Simulation summary

Q: What does r²SCAN+rVV10//rev-vdW-DF2 give for Al(CH3CH(CH2)CH3)3 adsorbed on Al/Ni-terminated NiAl(110) precovered with 1.8 acac per nm² (1.64 nm² cell, acac: acetylacetonate) (remark: the same calculation in rev-vdW-DF2 missed its lab check on clean surfaces; an adsorbed state may be short-lived)?
A: The adsorption energy relative to that on the clean surface (positive = destabilized) is 0.02 eV.

Q: What does r²SCAN+rVV10//rev-vdW-DF2 give for adsorbed CH3 on the rhodium (111) surface already bearing 1.9 methylcyclopentadienyl groups per square nanometer (lateral cell area: 1.57 nm²) (remark: the same calculation in rev-vdW-DF2 missed its lab check on clean surfaces; the slab's lower magnetic state isn't used; the clean surface's cell may differ in width)?
A: The adsorption energy relative to that on the clean surface (positive = destabilized) is 0.23 eV.

Task: estimate the r²SCAN+rVV10//rev-vdW-DF2 result for MoH2Cp2 adsorbed on Mo(321) precovered with 10.8 H per nm² (lateral cell area: 1.67 nm²) (remark: the same calculation in rev-vdW-DF2 missed its lab check on clean surfaces; an adsorbate's ring lies on the surface, and has nearly left its metal; it may split as it lands).
Answer: adsorption energy relative to that on the clean surface (positive = destabilized) 1.54 eV

Task: estimate the r²SCAN+rVV10//rev-vdW-DF2 result for chd adsorbed on Ru(0001) precovered with 1.9 (MeCp) per nm² (1.59 nm² cell, chd: 1,3-cyclohexadiene) (remark: the same calculation in rev-vdW-DF2 missed its lab check on clean surfaces; the clean surface's cell may differ in width).
Answer: adsorption energy relative to that on the clean surface (positive = destabilized) 0.48 eV

Q: What does RPBE//rev-vdW-DF2 give for SiCl4 adsorbed on silicon-terminated CoSi2(111) with a precoverage of 3.4 ethylcyclopentadienyl per nm² (lateral cell area: 1.49 nm²) (remark: the same calculation in rev-vdW-DF2 missed its lab check on clean surfaces; the layer has a lower arrangement that the search missed; the clean surface's cell may differ in width)?
A: The adsorption energy relative to that on the clean surface (positive = destabilized) is 0.02 eV.

Q: What does optB88-vdW//rev-vdW-DF2 give for Ir(C2H4)2Cp adsorbed on Ir(111) precovered with 1.9 (Cp) per nm² (lateral cell area: 1.61 nm²) (remark: the same calculation in rev-vdW-DF2 missed its lab check on clean surfaces; the layer has a lower arrangement that the search missed; it binds differently on the clean surface)?
A: The adsorption energy relative to that on the clean surface (positive = destabilized) is -0.10 eV.

Task: estimate the optB88-vdW//rev-vdW-DF2 result for Cu(P(CH3)3)(acac) adsorbed on Al-terminated θ-CuAl2(001) precovered with 5.5 CH3 per nm² (1.83 nm² cell, acac: acetylacetonate) (remark: the same calculation in rev-vdW-DF2 missed its lab check on clean surfaces; the surface itself rearranges; the layer rearranges into a higher form than its reference, and a lower one may exist; it may split as it lands; a bond is so stretched that an adsorbate may be little more than its pieces; the clean surface was searched harder than the layer).
Answer: adsorption energy relative to that on the clean surface (positive = destabilized) 0.77 eV

Q: What does r²SCAN+rVV10//rev-vdW-DF2 give for SiCl4 on Me-amd-precovered Co/Si-terminated CoSi(100) (3.2 Me-amd/nm²) (1.56 nm² cell, Me-amd: N,N'-dimethylacetamidinate) (remark: the same calculation in rev-vdW-DF2 missed its lab check on clean surfaces; the layer has a lower arrangement that the search missed; the slab's lower magnetic state isn't used; the clean surface's cell may differ in width; it binds differently on the clean surface)?
A: The adsorption energy relative to that on the clean surface (positive = destabilized) is 0.22 eV.

Task: estimate the RPBE//rev-vdW-DF2 result for Si2H6 on the Si-terminated (110) surface of Mo3Si precovered with 14.8 F/nm² (lateral cell area: 1.35 nm²) (remark: the same calculation in rev-vdW-DF2 missed its lab check on clean surfaces; the surface itself rearranges; the layer rearranges into a lower form than its reference; it may split as it lands; an adsorbate has partly split; may include a further rebuilding of the surface; it binds differently on the clean surface).
Answer: adsorption energy relative to that on the clean surface (positive = destabilized) 1.01 eV